r²SCAN gives interstitial H in non-crystalline Ga-Zn oxide of metal ratio Ga:Zn = 1:5 (q = 0, H–Zn = 1.77 and 1.83 Å, nearest O at 2.49 Å from H) (remark: a learned potential made the glass) a H Bader charge of -0.25 e. r²SCAN predicts that an extra H atom in amorphous WSi2 (in one cell, at the most stable site, with nearby atoms W 1.84, W 1.92, Si 2.27 Å away) (remark: a learned potential made the glass) has a net Bader charge of the hydrogen atom of -0.36 e, a H partial volume (approx.) of 2.3 Å^3 and a maximum atomic displacement in the host (occurring for Si) of 0.12 angstrom. r²SCAN predicts that H occupying an interstitial site at the IDB* polarity inversion boundary parallel to (10-10) in InN (No. 186) (in the q = +1 charge state) has a Bader charge on H at the most stable fault site of 0.27 e, a dNN(H), lowest-energy fault site of 1.022 angstrom, a hydrogen Bader net charge away from the fault (bulk-like site) of 0.24 e and a shortest interatomic distance to H at a site far from the fault of 1.017 angstrom. r²SCAN predicts that an O vacancy capturing one H in amorphous In-Zn-O (In:Zn = 5:1) (0 charge state, H coordinated by three In (2.07, 2.15, 2.25 Å) and 2.60 Å from the closest O) (remark: a learned potential made the glass) has a H Bader charge of -0.51 e. r²SCAN gives an extra H atom in amorphous Ta36Si14N50 (in one cell, at the highest saddle of the easiest endless path, with nearby atoms N 1.24, N 1.44, Ta 2.02 Å away) (remark: a learned potential made the glass) a net Bader charge of the hydrogen atom of 0.45 e, a H partial volume (approx.) of 0.6 Å^3 and a maximum atomic displacement in the host (occurring for N) of 0.37 angstrom. r²SCAN predicts that an O vacancy holding one H in amorphous In-Ga-Zn oxide (In:Ga:Zn = 1:1:4) (charge 0, with H bonded to Zn at 1.57 Å, In at 1.95 Å, and 2.34 Å from the nearest O) (remark: a learned potential made the glass) has a H Bader charge of -0.43 e. r²SCAN predicts that H interstitial in amorphous In-Ga-Zn-O (In:Ga:Zn = 2:1:3) (q = 0, H–Zn = 1.69 and 1.70 Å, nearest O at 2.51 Å from H) (remark: a learned potential made the glass) has a H Bader charge of -0.32 e. r²SCAN gives cleavage through a sheet of interstitial H in the (111) plane of Ge (Fd-3m) (7.16 H per nm² or 1 per primitive cell of the plane, neutral cell, cut between atomic planes 2.46 Å apart, with H on the relaxed surface after cleaving) a H Bader charge of -0.31 e, a nearest H–Ge separation of 1.543 angstrom, a H height above the topmost host atom of 1.54 angstrom and a μ(H) of 0.00 Bohr magnetons. r²SCAN gives a single H atom trapped in an O vacancy in low-density amorphous InGaZnO4 (4.75 g cm⁻³) (q = 0, H–In = 1.76 and 2.37 Å, nearest O at 2.40 Å from H) (remark: a learned potential made the glass) a H Bader charge of -0.40 e. r²SCAN predicts that brittle cleavage on a (111) plane containing an interstitial hydrogen layer in Rh (No. 225) (H at the cleaved surface after relaxation, H areal density 4.0 nm⁻², i.e. 1 per 4 in-plane primitive cells, uncharged cell, interlayer spacing 2.19 Å at the cut) has a H Bader charge of -0.19 e, a nearest H–Rh separation of 1.841 angstrom and a H height above the topmost host atom of 0.96 angstrom. r²SCAN gives brittle cleavage on a (0001) plane containing an interstitial hydrogen layer in Ru (No. 194) (Γ_H = 15.79 nm⁻² (1 per primitive 2D cell), cell charge q = 0, cleavage between atomic planes spaced by 2.13 Å, pre-cleavage state with H in the host) a H Bader charge of -0.21 e, a nearest H–Ru separation of 1.963 angstrom and a length increase ΔL perpendicular to the sheet of 0.18 angstrom. r²SCAN gives H trapped at a vacancy of Zr in ZrN (Fm-3m) (H next to 1 N) a H Bader charge of 0.45 e and a H Bader volume of 2.8 Å^3. r²SCAN gives an O vacancy capturing one H in amorphous Ga-Zn-O (Ga:Zn = 2:1) (q = 0, H–Ga = 1.63 and 1.84 Å, nearest O at 2.65 Å from H) (remark: a learned potential made the glass) a H Bader charge of -0.44 e. r²SCAN gives hydrogen in an interstitial position (H_i) in RuAl (No. 221) (energetically preferred site, H with 2 Ru and 2 Al neighbors) a H Bader charge of -0.52 e and a H Bader volume of 3.7 Å^3. r²SCAN gives H bound to the Ti vacancy in TiSi (No. 62) (H coordination: 3 Ti + 4 Si) a H Bader charge of -0.48 e and a H Bader volume of 5.4 Å^3. r²SCAN gives H migration by the interstitial mechanism in Ni2Al3 (P-3m1) (at the highest saddle for diffusion in three dimensions, H next to 2 Al and 2 Ni) a H Bader charge of -0.71 e and a H Bader volume of 6.5 Å^3. r²SCAN predicts that hydrogen in an interstitial position (H_i) in W2C (No. 162) (energetically preferred site, H with 6 W and 2 C neighbors) has a H Bader charge of -0.43 e and a H Bader volume of 3.6 Å^3. r²SCAN gives H bound to the Ti vacancy in RuTi (No. 221) (H coordination: 2 Ru + 2 Ti) a H Bader charge of -0.24 e and a H Bader volume of 4.6 Å^3. r²SCAN gives one H atom captured in an O vacancy in a-InGaZnO_x (In:Ga:Zn = 2:3:1) (H sitting 1.54 Å from the Ga it is bonded to, first O neighbour of H at 2.24 Å, defect in the 0 charge state) (remark: a learned potential made the glass) a H Bader charge of -0.41 e. r²SCAN predicts that an O vacancy holding one H in amorphous In-Ga oxide (In:Ga = 1:5) (charge 0, with H bonded to Ga at 1.58 Å, In at 2.16 Å, and 2.46 Å from the nearest O) (remark: a learned potential made the glass) has a H Bader charge of -0.45 e. r²SCAN predicts that interstitial hydrogen diffusion in Au (No. 225) (highest saddle point along the three-dimensional migration path, H with 4 Au in its first coordination shell) has a H Bader charge of 0.00 e and a H Bader volume of 2.8 Å^3. r²SCAN gives brittle cleavage on a (100) plane containing an interstitial hydrogen layer in Mo (No. 229) (H on the relaxed fracture surface, cleaved across a 1.58 Å interplanar gap, 10.07 H atoms/nm² in the plane (1 per primitive planar cell), neutral supercell) (remark: r2SCAN probably overstates the clean faces' magnetism) a H Bader charge of -0.46 e, a nearest H–Mo separation of 1.894 angstrom and a H height above the topmost host atom of 1.05 angstrom. r²SCAN gives H interstitial at the (111) ISF in AlSb (No. 216) (in the q = +1 charge state) a Bader charge on H at the most stable fault site of -0.56 e, a dNN(H), lowest-energy fault site of 1.776 angstrom, a hydrogen Bader net charge away from the fault (bulk-like site) of -0.56 e and a shortest interatomic distance to H at a site far from the fault of 1.773 angstrom. r²SCAN gives H bound to the Al vacancy in CuAl2 (No. 140) (H coordinated by 2 Al) a H Bader charge of -0.92 e and a H Bader volume of 9.1 Å^3. r²SCAN gives H migration by the interstitial mechanism in Ta2AlC (P63/mmc) (at the highest saddle for diffusion within the (001) plane, H next to 2 Al and 1 Ta) a H Bader charge of -0.91 e and a H Bader volume of 6.8 Å^3. r²SCAN gives H bound to the C vacancy in Ti2CN (No. 141) (6 Ti adjacent to H, one N atom relocated from its regular position to one of the C sites) a H Bader charge of -0.74 e and a H Bader volume of 7.5 Å^3. RPBE predicts that interstitial hydrogen diffusion in Co (No. 194) (ferromagnetic state, highest-energy saddle for three-dimensional migration, H–Co coordination number 3) has a H Bader charge of -0.28 e, a H Bader volume of 2.9 Å^3, a μ(H) of 0.02 Bohr magnetons and a Δμ_tot relative to the defect-free crystal of -0.6 Bohr magnetons. r²SCAN predicts that H bound to the N vacancy in WN (No. 221) (H coordinated by 4 W) has a H Bader charge of -0.51 e and a H Bader volume of 6.3 Å^3. r²SCAN predicts that H interstitial in amorphous In-Ga-Zn-O (In:Ga:Zn = 1:3:6) (q = 0, H–Zn = 1.81 and 1.83 Å, nearest O at 2.18 Å from H) (remark: a learned potential made the glass) has a H Bader charge of -0.17 e. r²SCAN gives H bound to the Si vacancy in ZrSi2 (No. 63) (symmetry-distinct Si site of lowest energy, 2 H–Zr and 2 H–Si contacts) a H Bader charge of -0.50 e and a H Bader volume of 6.6 Å^3. r²SCAN gives hydrogen in an interstitial position (H_i) in Al (No. 225) (supercell size: 108 sites) a H Bader charge of -1.17 e, a nearest H–Al separation of 1.85 angstrom, a CN(H) of 4, a relaxation volume ΔV_rel of 4.2 Å^3 and a one-third of the trace of the elastic dipole tensor of 2.4 eV. r2SCAN (VASP) predicts that an interstitial hydrogen atom at a (110)-oriented antiphase boundary in GaP (No. 216) (laterally displaced from the ideal structure, net charge +1 e (e > 0)) has a Bader charge on H at the most stable fault site of -0.4 e, a minimum H–Ga separation for the most stable site within the fault of 1.642 angstrom, a hydrogen Bader net charge away from the fault (bulk-like site) of -0.5 e and a minimum H–P distance far from the fault plane of 1.421 angstrom.